Calculated properties

We ran r²SCAN on VFePd2 [P4/mmm] and found that its electrons per atom (filled shells, V 3d) is 3.8, its band centre from the Fermi level (filled shells, V 3d) is -1.95 eV, its electrons per atom (filled shells, Fe 3d) is 6.5, its band centre from the Fermi level (filled shells, Fe 3d) is -3.46 eV, its electrons per atom (filled shells, Pd 4d) is 9.3 and its band centre from the Fermi level (filled shells, Pd 4d) is -3.76 eV.

When Zr5InBi3 [P63/mcm] is calculated with r²SCAN, the mean Bader basin volume (Zr) is 17.9 Å³, the mean Bader basin volume (In) is 24.7 Å³ and the mean Bader basin volume (Bi) is 31.3 Å³.

We ran r²SCAN+rVV10 on C22H24CuN4O4 [P-1] and found that its site moments (Cu) is 0.65 μB.

When Pu2ONBr [C2/m] is calculated with r²SCAN shifted to the HSE06 gap, the calculated onset above band gap is 0.41 eV, the onset of direct absorption at 10 per μm is 1.98 eV, the direct absorption at 589 nm is 25 per μm and the efficiency of an ideal solar cell 0.5 μm thick by direct absorption is 17.6 %.

When C17H12MnNO4 [P-1] is calculated with r²SCAN+rVV10, the mean Bader charge (N) is -1.31 e, the mean Bader charge (H) is 0.06 e, the mean Bader charge (Mn) is 1.30 e, the mean Bader charge (C) is 0.25 e and the mean Bader charge (O) is -1.22 e.

When VSb [Pnma] is calculated with r²SCAN, the mean Bader charge (V) is 0.93 e and the mean Bader charge (Sb) is -0.93 e.

When PdTl2LiF6 [I4/mmm] is calculated with HSE, the sizes of the largest moments within atomic spheres (Pd) is 0.62 μB and the sizes of the largest moments within atomic spheres (F) is 0.11 μB.

We ran r²SCAN on MnNiP [P21/m] and found that its mean Bader basin volume (Mn) is 10.2 Å³, its mean Bader basin volume (Ni) is 10.7 Å³ and its mean Bader basin volume (P) is 15.3 Å³.

When Ba3PdTe2O9 [P-3m1] is calculated with r²SCAN, the electrons per atom (filled shells, Ba 5p) is 5.9, the band centre from the Fermi level (filled shells, Ba 5p) is -12.80 eV, the electrons per atom (filled shells, Pd 4d) is 8.5, the band centre from the Fermi level (filled shells, Pd 4d) is -2.83 eV, the electrons per atom (filled shells, Te 5s) is 1.1 and the band centre from the Fermi level (filled shells, Te 5s) is -9.82 eV.

When CdK4P2 [R-3m] is calculated with r²SCAN+rVV10, the nearest neighbours (Cd–P) is 2.39 Å and the nearest neighbours (K–P) is 3.21 Å.

We ran HSE on InAuCl4 [I-4] and found that its calculated least direct gap is 3.01 eV, its calculated band gap with spin-orbit coupling is 2.69 eV and its calculated least direct gap with spin-orbit coupling is 2.74 eV.

We ran r²SCAN on IrCoTe6 [R-3] and found that its states at the Fermi level is 0.37 per eV per atom.